Crystal & Symmetry & System & Theory & Remark & Surface energy [J/m2] \\
\hline
polonium (Po) & R-3m, #166 & (10-10) face, 12.4 Å slab & HSE06 & doubtful: it includes the strain energy of another functional's geometry & 0.18 \\
Ga1 Pt2 Sb1 Ti2 & I-42d, #122 & (1 1 0) face, 10.7 Å slab & WC & doubtful: it includes the strain energy of another functional's geometry & 1.90 \\
Br6 Cs1 Sb1 Sr1 & P312, #149 & (11-20) face, 11.4 Å slab & vdW-DF2 & doubtful: it includes the strain energy of another functional's geometry & 0.22 \\
Heusler HfNi2Ga & - & (1 1 0) face, 6.4 Å slab & AM05 & doubtful: it includes the strain energy of another functional's geometry & 2.04 \\
Ti2VSi2 & P4/mbm & (100) surface, 9.6 Å film & r2SCAN & doubtful & 2.58 \\
L12 YPd3 & Pm-3m & (111) surface, 11.7 Å film & MS1 & doubtful: it includes the strain energy of another functional's geometry & 1.46 \\
Al2 Ga2 In1 Sb5 & Cm, #8 & (0 1 0) face, 6.6 Å slab & PBEsol & - & 0.57 \\
pyrite-type GeN2 & Pa-3, #205 & (1 1 0) face, 6.6 Å slab & PET-OMat-S (machine-learned potential) & - & 1.96 \\
yttrium hexaboride (YB6) & Pm-3m, #221 & (1 1 0) face, 5.8 Å slab & MACE-MPA-0 (machine-learned potential) & - & 2.17 \\
Al3 Nb2 Ru1 & P6_3/mmc, #194 & (10-10) face, 4.5 Å slab & r2SCAN+SOC & doubtful: it includes the strain energy of another functional's geometry & 1.97 \\
ScSbSe & P4/nmm & (110) surface, 5.4 Å film & SCAN+rVV10 & doubtful: it includes the strain energy of another functional's geometry & 0.62 \\
Cu1 Gd1 & Pm-3m, #221 & (1 1 0) face, 9.7 Å slab & PET-OMat-S (machine-learned potential) & - & 0.67 \\
Ac1 H1 O2 & P2_1/m, #11 & (1 0 0) face, 13.0 Å slab & TPSS & doubtful: it includes the strain energy of another functional's geometry & 0.43 \\
Mo1 Ni2 Zn1 & P4/mmm, #123 & (1 1 0) face, 5.6 Å slab & LDA & doubtful: it includes the strain energy of another functional's geometry & 2.70 \\
Mg6RhAg2 & P-3m1 & (0001) surface, 8.7 Å film & BEEF-vdW & doubtful: it includes the strain energy of another functional's geometry & 0.92 \\
HfAuCuZn & F-43m & (110) surface, 8.9 Å film & r2SCAN & - & 1.61 \\
Mg5Bi & R32 & (10-10) surface, 4.8 Å film & MACE-MPA-0 (machine-learned potential) & - & 0.57 \\
Ta2Ru3IrAl2 & P4mm & (110) surface, 10.8 Å film & r2SCAN+SOC & doubtful: it includes the strain energy of another functional's geometry & 2.15 \\
ordered Mg0.75Zn0.25O & Imm2, #44 & (1 0 0) face, 7.0 Å slab & rigid-ion Morse (force field) & - & 1.16 \\
Mo1 Nb4 & I4/m, #87 & (1 1 0) face, 15.4 Å slab & SevenNet-l3i5 (machine-learned potential) & - & 2.28 \\
WCo2Al & P4/mmm & (110) surface, 3.8 Å film & MACE-MPA-0 (machine-learned potential) & - & 2.37 \\
Ag1 Sc1 Sn1 & P-6m2, #187 & (11-20) face, 9.3 Å slab & SevenNet-0 (machine-learned potential) & - & 0.91 \\
Co3 Ni1 & Pmmn, #59 & (1 0 0) face, 11.9 Å slab & SevenNet-0 (machine-learned potential) & - & 1.81 \\
B4 Ti3 & Immm, #71 & (0 1 0) face, 4.8 Å slab & PBEsol & - & 3.89 \\